crystal  case  method  remark  result
reaction NH3* → NH2* + H* on Ru(0001) precovered with 1.3 dmpd per nm²  1.59 nm² cell, dmpd: 2,4-dimethylpentadienyl  harmonic transition-state theory on RPBE//rev-vdW-DF2  any barrier to entering the layer is left out  log10 γ (reaction probability per gas-phase collision with the surface, no blocking by the layer, 300 °C) -9.1
H_Se in free-standing monolayer 1T-PtSe2  -  DFT-HSE06  the spin is unsure; may be a broken-symmetry spin state; such sites, shapes and spins missed their lab check  total spin magnetization for charge state -1 0.0 μB